Within transition-state theory on optB88-vdW//r²SCAN+rVV10, H2 adsorbed on methylated amorphous SiO2 (a model of SiOCH), with 2.8 Si-CH3 and 1.4 OH per nm², carrying the product of O-H* + MoF6 → O-MoF5* + HF (1.45 nm² cell, gas at 10 Pa) (remark: not checked against measurements; one patch of a glass that a learned potential made; the slab may have a lower form) is found to have a log10 of the equilibrium fractional coverage by the intact molecule at 250 °C, ignoring reactions of -6.6.